rhombohedral BaLiCu2 in R3m, No. 160 by SevenNet-l3i5 (machine-learned potential) -> ΔE_f -0.07 eV atom⁻¹
orthorhombic GaB3P2Sb2 in Cmm2, No. 35 by PET-OMAD-S (machine-learned potential) -> ΔE_f 0.16 eV atom⁻¹
Li2BeSiTe4 in I-4 by SG4 (remark: doubtful: it includes the strain energy of another functional's geometry) -> ΔE_f -0.43 eV atom⁻¹
monoclinic Sc4BiTe4 in C2/m, No. 12 by TPSS (remark: doubtful: it includes the strain energy of another functional's geometry) -> ΔE_f -1.17 eV atom⁻¹